formula & space group & theory & remark & result \\
\hline
calcium platinum nitride (CaPtN) & P4/mmm & PET-MAD-S 1.6 (machine-learned potential) & - & Hill-averaged shear modulus G$_{H}$ 53.33 GPa; E$_{Hill}$ 137.4 GPa; elastic constant C$_{11}$ 118.9 GPa; elastic constant C$_{12}$ 50.77 GPa; elastic constant C$_{13}$ 59.10 GPa; elastic constant C$_{33}$ 616.3 GPa \\
TiPd4 & I4/m & EAM (force field) & - & Hill-averaged shear modulus G$_{H}$ 35.63 GPa; E$_{Hill}$ 99.09 GPa; elastic constant C$_{11}$ 190.6 GPa; elastic constant C$_{12}$ 125.4 GPa; elastic constant C$_{13}$ 138.6 GPa; elastic constant C$_{33}$ 173.1 GPa \\
Ti$_{3}$MoRh$_{2}$ intermetallic & P4/mmm & PET-OMat-S (machine-learned potential) & - & Hill-averaged shear modulus G$_{H}$ 52.22 GPa; E$_{Hill}$ 142.7 GPa; elastic constant C$_{11}$ 231.2 GPa; elastic constant C$_{12}$ 181.0 GPa; elastic constant C$_{13}$ 114.3 GPa; elastic constant C$_{33}$ 320.0 GPa \\
ordered Ta$_{1.5}$Nb$_{0.5}$Ru$_{3}$ & Amm2 & PET-OMat-S (machine-learned potential) & - & Hill-averaged shear modulus G$_{H}$ 73.36 GPa; E$_{Hill}$ 198.4 GPa; frequency of the highest optical mode at Γ in the computed cell 249.7 cm-1; enthalpy of mixing ΔH$_{mix}$ from the I4/mmm end members Ta$_{2}$Ru$_{3}$ and Nb$_{2}$Ru$_{3}$ 0.667 meV/atom; ν$_{VRH}$ 0.352; longitudinal wave speed c$_{L}$ in a polycrystal 4.979 km s⁻¹ \\
BaRu$_{2}$BP & I4mm & SevenNet-l3i5 (machine-learned potential) & - & Hill-averaged shear modulus G$_{H}$ 35.21 GPa; E$_{Hill}$ 93.41 GPa; elastic constant C$_{11}$ 181.9 GPa; elastic constant C$_{12}$ 90.90 GPa; elastic constant C$_{13}$ 53.67 GPa; elastic constant C$_{33}$ 101.0 GPa \\
sodium lead bromide (Na$_{2}$PbBr$_{4}$) & Cmmm & PET-OMAD-S (machine-learned potential) & - & Hill-averaged shear modulus G$_{H}$ 6.37 GPa; E$_{Hill}$ 16.32 GPa; ν$_{VRH}$ 0.280; longitudinal wave speed c$_{L}$ in a polycrystal 2.184 km s⁻¹; transverse sound velocity v$_{t}$ of the polycrystalline aggregate 1.207 km s⁻¹; Debye temperature from elastic constants 127.4 K \\
scandium yttrium aluminum oxide (Sc$_{2}$YAlO$_{6}$) & R$\bar{3}$ & GGA-PBEsol & - & Hill-averaged shear modulus G$_{H}$ 83.50 GPa; E$_{Hill}$ 212.7 GPa; elastic constant C$_{11}$ 349.2 GPa; elastic constant C$_{12}$ 131.3 GPa; elastic constant C$_{13}$ 66.77 GPa \\
Pd5Ag4 & I4/mmm & MACE-MPA-0 (machine-learned potential) & - & Hill-averaged shear modulus G$_{H}$ 39.76 GPa; E$_{Hill}$ 106.8 GPa; elastic constant C$_{11}$ 183.5 GPa; elastic constant C$_{12}$ 60.36 GPa; elastic constant C$_{13}$ 98.48 GPa; elastic constant C$_{33}$ 141.8 GPa \\
rubidium sodium phosphide (RbNa$_{2}$P) & Pmmn & AM05 & - & Hill-averaged shear modulus G$_{H}$ 9.19 GPa; E$_{Hill}$ 23.11 GPa; ν$_{VRH}$ 0.258; longitudinal wave speed c$_{L}$ in a polycrystal 3.537 km s⁻¹; transverse sound velocity v$_{t}$ of the polycrystalline aggregate 2.021 km s⁻¹ \\
CdHg$_{5}$S$_{4}$Te$_{2}$ & P3m1 & SevenNet-0 (machine-learned potential) & - & Hill-averaged shear modulus G$_{H}$ 9.64 GPa; E$_{Hill}$ 26.81 GPa; elastic constant C$_{11}$ 51.60 GPa; elastic constant C$_{12}$ 34.74 GPa; elastic constant C$_{13}$ 31.58 GPa; elastic constant C$_{33}$ 66.75 GPa \\
K$_{2}$NaSbO$_{4}$ & I$\bar{4}$ & GGA-PBEsol & - & Hill-averaged shear modulus G$_{H}$ 7.64 GPa; E$_{Hill}$ 20.96 GPa; elastic constant C$_{11}$ 73.18 GPa; elastic constant C$_{12}$ 17.16 GPa; elastic constant C$_{13}$ 30.09 GPa \\
silver thallium gallium fluoride (AgTl$_{2}$GaF$_{6}$) & P$\bar{3}$m1 & PET-MAD-S 1.6 (machine-learned potential) & - & Hill-averaged shear modulus G$_{H}$ 7.41 GPa; E$_{Hill}$ 19.60 GPa; elastic constant C$_{11}$ 31.55 GPa; elastic constant C$_{12}$ 10.03 GPa; elastic constant C$_{13}$ 4.03 GPa; elastic constant C$_{33}$ 75.47 GPa \\
potassium barium antimonide (KBaSb) & F$\bar{4}$3m & GGA-PBEsol & - & Hill-averaged shear modulus G$_{H}$ 9.78 GPa; E$_{Hill}$ 25.42 GPa; elastic constant C$_{11}$ 37.13 GPa; elastic constant C$_{12}$ 13.25 GPa; elastic constant C$_{44}$ 8.55 GPa \\
beryllium cadmium telluride (Be$_{3}$CdTe$_{4}$) & Cm & PET-OMAD-S (machine-learned potential) & - & Hill-averaged shear modulus G$_{H}$ 27.05 GPa; E$_{Hill}$ 69.32 GPa; frequency of the highest optical mode at Γ in the computed cell 478.7 cm-1; enthalpy of mixing ΔH$_{mix}$ from the P63mc end members CdTe and BeTe 61.24 meV/atom; ν$_{VRH}$ 0.281; longitudinal wave speed c$_{L}$ in a polycrystal 4.056 km s⁻¹ \\
barium calcium bismuth oxide (BaCa$_{4}$Bi$_{2}$O$_{2}$) & Pmm2 & MACE-MPA-0 (machine-learned potential) & - & Hill-averaged shear modulus G$_{H}$ 21.78 GPa; E$_{Hill}$ 55.83 GPa; frequency of the highest optical mode at Γ in the computed cell 390.8 cm-1; ν$_{VRH}$ 0.281; longitudinal wave speed c$_{L}$ in a polycrystal 3.776 km s⁻¹; transverse sound velocity v$_{t}$ of the polycrystalline aggregate 2.083 km s⁻¹ \\
ordered In$_{1.5}$Ga$_{0.5}$AsBi & Pmm2 & GGA-PBEsol & - & Hill-averaged shear modulus G$_{H}$ 19.15 GPa; E$_{Hill}$ 50.36 GPa; ν$_{VRH}$ 0.315; longitudinal wave speed c$_{L}$ in a polycrystal 3.298 km s⁻¹; transverse sound velocity v$_{t}$ of the polycrystalline aggregate 1.714 km s⁻¹; Debye temperature from elastic constants 181.3 K \\
ordered Cd$_{0.75}$Zn$_{0.25}$S$_{0.5}$Te$_{0.5}$ & R3m & Stillinger-Weber (force field) & - & Hill-averaged shear modulus G$_{H}$ 27.41 GPa; E$_{Hill}$ 70.30 GPa; elastic constant C$_{11}$ 88.95 GPa; elastic constant C$_{12}$ 33.89 GPa; elastic constant C$_{13}$ 34.29 GPa; elastic constant C$_{33}$ 102.7 GPa \\
potassium sodium gold oxide (K$_{2}$NaAuO) & P4/mmm & GGA-PBEsol & - & Hill-averaged shear modulus G$_{H}$ 14.92 GPa; E$_{Hill}$ 37.31 GPa; elastic constant C$_{11}$ 50.79 GPa; elastic constant C$_{12}$ 7.13 GPa; elastic constant C$_{13}$ 12.76 GPa \\
Ga$_{7}$P$_{4}$N$_{3}$ & R3m & GGA-PBEsol & - & Hill-averaged shear modulus G$_{H}$ 54.77 GPa; E$_{Hill}$ 140.1 GPa; elastic constant C$_{11}$ 175.8 GPa; elastic constant C$_{12}$ 68.84 GPa; elastic constant C$_{13}$ 57.46 GPa; elastic constant C$_{33}$ 234.2 GPa \\
LiYPdSn intermetallic & F$\bar{4}$3m & BEEF-vdW & - & Hill-averaged shear modulus G$_{H}$ 38.23 GPa; E$_{Hill}$ 98.64 GPa; elastic constant C$_{11}$ 113.7 GPa; elastic constant C$_{12}$ 60.65 GPa; elastic constant C$_{44}$ 48.85 GPa \\
lutetium dysprosium oxide (LuDyO$_{4}$) & Cm & SevenNet-0 (machine-learned potential) & doubtful: it relaxed to a cell whose proportions differ from the given one's by over 8% & Hill-averaged shear modulus G$_{H}$ 48.75 GPa; E$_{Hill}$ 129.9 GPa; ν$_{VRH}$ 0.333; longitudinal wave speed c$_{L}$ in a polycrystal 4.685 km s⁻¹; transverse sound velocity v$_{t}$ of the polycrystalline aggregate 2.346 km s⁻¹; Debye temperature from elastic constants 337.2 K \\
ordered Ba$_{0.5}$Sr$_{0.5}$Zn$_{2}$InGa & Amm2 & PET-OMat-S (machine-learned potential) & - & Hill-averaged shear modulus G$_{H}$ 20.91 GPa; E$_{Hill}$ 53.91 GPa; ν$_{VRH}$ 0.289; longitudinal wave speed c$_{L}$ in a polycrystal 3.442 km s⁻¹; transverse sound velocity v$_{t}$ of the polycrystalline aggregate 1.875 km s⁻¹; Debye temperature from elastic constants 216.2 K \\
LaYIr$_{2}$B$_{2}$N$_{2}$ & P4mm & PET-OMat-S (machine-learned potential) & - & Hill-averaged shear modulus G$_{H}$ 88.50 GPa; E$_{Hill}$ 230.9 GPa; elastic constant C$_{11}$ 276.0 GPa; elastic constant C$_{12}$ 157.5 GPa; elastic constant C$_{13}$ 139.0 GPa; elastic constant C$_{33}$ 352.9 GPa \\
In2S2Se & Immm & GGA-PBEsol & - & Hill-averaged shear modulus G$_{H}$ 25.43 GPa; E$_{Hill}$ 65.12 GPa; ν$_{VRH}$ 0.280; longitudinal wave speed c$_{L}$ in a polycrystal 4.046 km s⁻¹; transverse sound velocity v$_{t}$ of the polycrystalline aggregate 2.235 km s⁻¹ \\
Rb$_{2}$MgGeO$_{4}$ & I$\bar{4}$ & SevenNet-l3i5 (machine-learned potential) & - & Hill-averaged shear modulus G$_{H}$ 22.91 GPa; E$_{Hill}$ 60.24 GPa; elastic constant C$_{11}$ 112.5 GPa; elastic constant C$_{12}$ 24.41 GPa; elastic constant C$_{13}$ 44.13 GPa; elastic constant C$_{33}$ 55.96 GPa \\
Pt$_{3}$Cu$_{2}$ intermetallic & P$\bar{3}$m1 & SevenNet-l3i5 (machine-learned potential) & - & Hill-averaged shear modulus G$_{H}$ 63.78 GPa; E$_{Hill}$ 172.2 GPa; elastic constant C$_{11}$ 300.2 GPa; elastic constant C$_{12}$ 160.9 GPa; elastic constant C$_{13}$ 129.2 GPa; elastic constant C$_{33}$ 285.9 GPa \\
strontium iridium iron boride (SrIrFeB$_{2}$) & I$\bar{4}$m2 & MACE-MPA-0 (machine-learned potential) & - & Hill-averaged shear modulus G$_{H}$ 50.80 GPa; E$_{Hill}$ 127.7 GPa; elastic constant C$_{11}$ 204.1 GPa; elastic constant C$_{12}$ 25.79 GPa; elastic constant C$_{13}$ 45.77 GPa; elastic constant C$_{33}$ 148.4 GPa \\
barium scandium aluminum oxide (Ba$_{2}$ScAlO$_{5}$) & Imma & GGA-PBEsol & - & Hill-averaged shear modulus G$_{H}$ 67.40 GPa; E$_{Hill}$ 169.8 GPa; ν$_{VRH}$ 0.260; longitudinal wave speed c$_{L}$ in a polycrystal 6.207 km s⁻¹; transverse sound velocity v$_{t}$ of the polycrystalline aggregate 3.536 km s⁻¹ \\
Cd$_{2}$InSbO$_{6}$ & R3 & PET-OMat-S (machine-learned potential) & - & Hill-averaged shear modulus G$_{H}$ 61.02 GPa; E$_{Hill}$ 159.6 GPa; elastic constant C$_{11}$ 254.8 GPa; elastic constant C$_{12}$ 125.1 GPa; elastic constant C$_{13}$ 86.16 GPa; elastic constant C$_{33}$ 175.2 GPa \\
copper tin antimonide (Cu$_{5}$SnSb) & P4/mmm & PET-OMat-S (machine-learned potential) & - & Hill-averaged shear modulus G$_{H}$ 22.89 GPa; E$_{Hill}$ 63.41 GPa; elastic constant C$_{11}$ 105.5 GPa; elastic constant C$_{12}$ 81.38 GPa; elastic constant C$_{13}$ 84.18 GPa; elastic constant C$_{33}$ 122.8 GPa \\
ordered InSb$_{0.75}$P$_{0.25}$ & Cm & PET-MAD-S 1.6 (machine-learned potential) & - & Hill-averaged shear modulus G$_{H}$ 21.25 GPa; E$_{Hill}$ 55.41 GPa; frequency of the highest optical mode at Γ in the computed cell 280.8 cm-1; enthalpy of mixing ΔH$_{mix}$ from the P63mc end members InSb and InP 40.41 meV/atom; ν$_{VRH}$ 0.303; empirically estimated Vickers hardness 3.209 GPa \\
La$_{5}$YSnSiC$_{2}$ & Immm & PET-MAD-S 1.6 (machine-learned potential) & - & Hill-averaged shear modulus G$_{H}$ 45.05 GPa; E$_{Hill}$ 111.3 GPa; frequency of the highest optical mode at Γ in the computed cell 461.7 cm-1; ν$_{VRH}$ 0.235; longitudinal wave speed c$_{L}$ in a polycrystal 4.664 km s⁻¹; transverse sound velocity v$_{t}$ of the polycrystalline aggregate 2.744 km s⁻¹ \\